Calculated properties

crystal, space group, theory, result
CaAg2Sb2, No. 63, r²SCAN, formation enthalpy -0.4 eV atom⁻¹
Ti5CuZn2, I4/mmm, r²SCAN, mean Bader basin volume V_Bader of Ti 13.3 Å3; mean Bader basin volume V_Bader of Cu 21.2 Å3; mean Bader basin volume V_Bader of Zn 18.4 Å3
SrAg2PbCl6, No. 148, r2SCAN shifted to the HSE06 gap+SOC, long-wavelength limit of the optical refractive index n∞ 1.88; optical permittivity ε_opt 3.54; refractive index n (λ = 589 nm) 1.94; Δn(λ → ∞) 0.031; refractive-index anisotropy at 589 nm 0.037; Abbe no. 22
HgP, R-3m, r2SCAN+rVV10 shifted to the HSE06 gap, long-wavelength limit of the optical refractive index n∞ 5.08; optical permittivity ε_opt 25.8; refractive index n (λ = 589 nm) 3.75; Δn(λ → ∞) 0.815; refractive-index anisotropy at 589 nm 0.341; direct absorption onset at α = 1 μm⁻¹ 0.87 eV